Computed values

Compound  Space group  Case  Theory  Remark  Result
x = 1.5 composition of a-SiOₓ modeled by Si44O66  -  reaction Si-O + H2O → Si-OH + H-O of one molecule with one Si-O bond, one 1.64 Å bond taken as typical, in a 124° Si–O–Si linkage with 4 O on the attacked Si and 2 Si on the leaving-group O, once the product has formed  r2SCAN+rVV10  the glass is a bond-switching model  d(Si–O) between the attacked and leaving atoms 3.89 Å; Si···O separation of the attacked centre and the guest molecule's O 1.62 Å; d(O_molecule–H_transferred) 2.45 Å; distance between the leaving O and the transferred H 0.97 Å
SO2/m-ZrO2(-111) (clean surface)  -  associative (non-dissociative) adsorption at 0.75 nm⁻²  r2SCAN+rVV10  -  minimum O-Zr distance between adsorbate O and surface Zr 2.21 Å; minimum S-O distance between adsorbate S and surface O 1.60 Å; largest Δd(S-O) on adsorption 0.089 Å
otherwise H-covered Ge(001) with a (2×1) reconstruction  -  reaction Ge2H6(g) → GeH3* + GeH3* (dissociative adsorption; GeH3 goes to the Ge atom and GeH3 to the Si atom) at the two atoms of one dimer (bare Ge and bare Si), slab model with a 2.56 nm² lateral cell  rev-vdW-DF2//r2SCAN+rVV10  r2SCAN+rVV10 missed its lab check on barriers; other bonds change too; the product isn't quite the equation's  reverse reaction barrier 1.12 eV
tetragonal ordered Ge0.25Si0.75  P-4m2  platinum-on-germanium substitution (Pt(Ge)), ordered alloy  DD-RSH-CAM  spin-orbit coupling matters here, and is left out; less sure for a partly filled d or f shell; this method missed its lab check  E(+1/0) - E_VBM 0.15 eV; E_CBM - E(+1/0) 0.75 eV
CH3C(O)2CHC(CH3)O* + O* → CH3C(O)2CHC(CH2)O* + OH* on Rh(211)  -  -  harmonic transition-state theory on rev-vdW-DF2  this method missed its lab check on barriers  base-10 logarithm of the per-site forward rate constant in s⁻¹ at 200 °C and unit coverages 2.8; base-10 logarithm of the per-site forward rate constant in s⁻¹ at 300 °C and unit coverages 4.4; base-10 logarithm of the per-site forward rate constant in s⁻¹ at 400 °C and unit coverages 5.5; 300 °C reverse rate constant per site at unit coverages, log10(k/s⁻¹) -0.2
gaseous SnH2Et2  -  name: diethyldihydridotin  ωB97M-V//ωB97X-D3(BJ)  -  weight of C-centered 2p orbitals in the vertical-ionization hole orbital 63 %; weight of Sn-centered 5p orbitals in the vertical-ionization hole orbital 19 %; weight of H-centered 1s orbitals in the vertical-ionization hole orbital 13 %; hole-orbital RMS radius (vertical ionisation) 2.1 Å
the gas-phase dissociative ionization e⁻ + FeOCl2 → FeOCl + Cl⁺ + 2 e⁻  -  -  CCSD(T)//ωB97X-D3(BJ)  not checked against measurements; some of this molecule's thresholds have a large triples correction; a ground state's spin is unsure  thermodynamic threshold energy at 0 K 15.20 eV
a-InGaZnO4 model prepared by cooling at 270 K/ps  -  O atom (neighbours Ga at 1.77 Å (which has 4 O), Ga at 1.79 Å (4 O); 2.89 Å from the defect) at an O vacancy holding one H (charge -1; as H on metal; the missing O was bonded to 2 In and 2 Ga; nearest metals Ga at 1.8 Å, Ga at 2.3 Å, In at 2.5 Å, Zn at 3.4 Å and In at 3.5 Å)  r2SCAN ΔSCF  not checked against measurements; a learned potential made the glass; the structure isn't a minimum in HSE06; it may ionize in a larger cell; metals trap two of the electrons, and in HSE06 such forms are almost never as stable as charge +1; includes a lasting rearrangement of the glass; without the cell's charged background, about 0.2 eV higher per unit of positive charge  O 1s chemical shift in binding energy, referenced to the average of all O sites in the defect-free film -0.46 eV
3C-SiC  F-43m  boron interstitial (B(i)), defects of charge +3, ignoring scattering from mobile carriers  r2SCAN + T-matrix and Boltzmann transport  this method missed its lab check on dopants that give free carriers; the defect's scattering is probably a little low; may not be converged in the phonon mesh  lattice thermal conductivity κL (300 K, 1e17 defects/cm³) 505 W/(m·K); lattice thermal conductivity κL (300 K, 1e18 defects/cm³) 500 W/(m·K); κL at room temperature with 1 × 10¹⁹ defects/cm³ 464 W/(m·K); kph (300 K, defect conc. 1e20 cm⁻³) 342 W/(m·K); lattice part of the thermal conductivity at room temperature with 1 × 10²¹ defects per cm³ 205 W/(m·K)
polar orthorhombic (Pca21) HfO2 with Y on 6.25% of the cation sites and compensating vacancies on 1.56% of the O sites  -  (111) epitaxial film, 0% biaxial strain, alloy modeled by one Hf30Y2O63 SQS  GGA-PBEsol  not checked against measurements  a-axis lattice parameter 5.236 Å; unit-cell parameter b 5.034 Å; unit-cell dimension along the c axis 5.077 Å
gaseous TiClI  -  name: chloroiodotitanium  r2SCAN-D4//ωB97X-D3(BJ)  the singlet is spin-contaminated, so the true gap is probably about twice this  singlet–triplet splitting ΔEST (singlet minus triplet, no ZPE) 0.47 eV
tetragonal (P4mm) PbZr0.5Ti0.5O3(001) sandwiched between SrO-terminated SrMoO3(001) electrodes under short-circuit conditions  -  17 cation planes thick, ending in (Zr,Ti)O2, ordered alloy, cubic perovskite SrMoO3 strained to fit the film, abrupt single-domain model, at the interface that the polarization points away from  r2SCAN+rVV10  not checked against measurements  number of contacts per unit area between film O and electrode Sr atoms 25.2 per nm²; minimum O(film)–Sr(electrode) interatomic distance d_min 2.57 Å; average O(film)–Sr(electrode) bond length 2.57 Å; number of contacts per unit area between film Zr and electrode Sr atoms 12.6 per nm²; minimum Zr(film)–Sr(electrode) interatomic distance d_min 3.41 Å; average Zr(film)–Sr(electrode) bond length 3.41 Å